Calculated properties

Within r²SCAN, Pb7In3O2 in No. 65 is found to have a volume of 26.1 Å^3/atom.